Calculations on amorphous (ZnO)₀.₄₆₅(In₂O₃)₀.₁₆₃(HfO₂)₀.₂₀₉(GeO₂)₀.₁₆₃ with r²SCAN+rVV10 (remark: a learned potential made the glass; this method failed its lab check; its conductivities tend to be low) yield an Allen-Feldman thermal conductivity at 600 K of 0.843 W m-1 K-1. Calculations on amorphous Al₄₂.₈₆O₄₂.₈₆N₁₄.₂₉ with r²SCAN+rVV10 (remark: a learned potential made the glass; this method failed its lab check; its conductivities tend to be low) yield an Allen-Feldman thermal conductivity at 600 K of 1.95 W m-1 K-1. Calculations on amorphous (SiO₂)₀.₅₉₂(La₂O₃)₀.₁₂₄(TiO₂)₀.₂₂₅(Al₂O₃)₀.₀₅₉ with r²SCAN+rVV10 (remark: a learned potential made the glass; this method failed its lab check; its conductivities tend to be low) yield an Allen-Feldman thermal conductivity at 600 K of 0.891 W m-1 K-1. With r²SCAN+rVV10, we obtain for amorphous Se₆₀Sb₄₀ (remark: a learned potential made the glass; this method failed its lab check; its conductivities tend to be low) an Allen-Feldman thermal conductivity at 100 K of 0.160 W m-1 K-1, an Allen-Feldman thermal conductivity at 150 K of 0.172 W m-1 K-1, an Allen-Feldman thermal conductivity at 200 K of 0.177 W m-1 K-1, an Allen-Feldman thermal conductivity at 250 K of 0.179 W m-1 K-1, an Allen-Feldman thermal conductivity at 400 K of 0.182 W m-1 K-1 and an Allen-Feldman thermal conductivity at 500 K of 0.183 W m-1 K-1. Calculations on amorphous (ZnO)₀.₆₂₆(Al₂O₃)₀.₀₉₉(SiO₂)₀.₁₉₈(SnO₂)₀.₀₇₇ with r²SCAN+rVV10 (remark: a learned potential made the glass; this method failed its lab check; its conductivities tend to be low) yield an Allen-Feldman thermal conductivity at 100 K of 0.420 W m-1 K-1, an Allen-Feldman thermal conductivity at 150 K of 0.555 W m-1 K-1, an Allen-Feldman thermal conductivity at 200 K of 0.646 W m-1 K-1, an Allen-Feldman thermal conductivity at 250 K of 0.709 W m-1 K-1, an Allen-Feldman thermal conductivity at 400 K of 0.809 W m-1 K-1 and an Allen-Feldman thermal conductivity at 500 K of 0.840 W m-1 K-1. Calculations on amorphous La92Hf8 oxynitride with 8% N with r²SCAN+rVV10 (remark: a learned potential made the glass; this method failed its lab check; its conductivities tend to be low) yield an Allen-Feldman thermal conductivity at 100 K of 0.440 W m-1 K-1, an Allen-Feldman thermal conductivity at 150 K of 0.566 W m-1 K-1, an Allen-Feldman thermal conductivity at 200 K of 0.644 W m-1 K-1, an Allen-Feldman thermal conductivity at 250 K of 0.693 W m-1 K-1, an Allen-Feldman thermal conductivity at 400 K of 0.761 W m-1 K-1 and an Allen-Feldman thermal conductivity at 500 K of 0.779 W m-1 K-1. With r²SCAN+rVV10, we obtain for amorphous Ag₁₀Ge₁₇S₇₃ (at.%) (remark: a learned potential made the glass; this method failed its lab check; its conductivities tend to be low) an Allen-Feldman thermal conductivity at 100 K of 0.167 W m-1 K-1, an Allen-Feldman thermal conductivity at 150 K of 0.183 W m-1 K-1, an Allen-Feldman thermal conductivity at 200 K of 0.191 W m-1 K-1, an Allen-Feldman thermal conductivity at 250 K of 0.195 W m-1 K-1, an Allen-Feldman thermal conductivity at 400 K of 0.200 W m-1 K-1 and an Allen-Feldman thermal conductivity at 500 K of 0.201 W m-1 K-1. With r²SCAN+rVV10, we obtain for amorphous P5Te49Se46 (remark: a learned potential made the glass; this method failed its lab check; its conductivities tend to be low) an Allen-Feldman thermal conductivity at 100 K of 0.127 W m-1 K-1, an Allen-Feldman thermal conductivity at 150 K of 0.132 W m-1 K-1, an Allen-Feldman thermal conductivity at 200 K of 0.133 W m-1 K-1, an Allen-Feldman thermal conductivity at 250 K of 0.134 W m-1 K-1, an Allen-Feldman thermal conductivity at 400 K of 0.135 W m-1 K-1 and an Allen-Feldman thermal conductivity at 500 K of 0.135 W m-1 K-1.